DFT results

- RuO3(OH)* fragmentation step giving RuO3* + OH* on an Ru(10-11) slab: harmonic transition-state theory on RPBE//rev-vdW-DF2 (remark: a bond is so stretched that an adsorbate may be little more than its pieces) log10 of the forward rate constant in s⁻¹ (200 °C) 9.7, log10 of the forward rate constant in s⁻¹ (300 °C) 10.4, log10 of the forward rate constant in s⁻¹ (400 °C) 10.9
- C2H5* → C2H4* + H* on Al/Sc-terminated Al3Sc(111): harmonic transition-state theory on RPBE//rev-vdW-DF2 log10 of the forward rate constant in s⁻¹ (200 °C) 6.6, log10 of the forward rate constant in s⁻¹ (300 °C) 7.9, log10 of the forward rate constant in s⁻¹ (400 °C) 8.8, log10 of the backward rate constant in s⁻¹ (300 °C, per site at unit coverages) 8.5
- H transfer from adsorbed CHNH2 to the Si/Ti-terminated C54-TiSi2(131) surface (unit cell with a < b < c) to give CNH2* and H*: harmonic transition-state theory on RPBE//rev-vdW-DF2 log10 of the forward rate constant in s⁻¹ (200 °C) 5.8, log10 of the forward rate constant in s⁻¹ (300 °C) 7.1, log10 of the forward rate constant in s⁻¹ (400 °C) 8.0, log10 of the backward rate constant in s⁻¹ (300 °C, per site at unit coverages) 8.4
- H-transfer step from adsorbed OOH to the Rh(111) surface, OOH* → O2* + H*: harmonic transition-state theory on rev-vdW-DF2 (remark: this method missed its lab check on barriers; a bond is so stretched that an adsorbate may be little more than its pieces; the barrier may be far too high, as the path may not begin at the reactant's lowest pose; only an estimate, as no saddle converged) log10 of the forward rate constant in s⁻¹ (200 °C) 8.6, log10 of the forward rate constant in s⁻¹ (300 °C) 9.0, log10 of the forward rate constant in s⁻¹ (400 °C) 9.3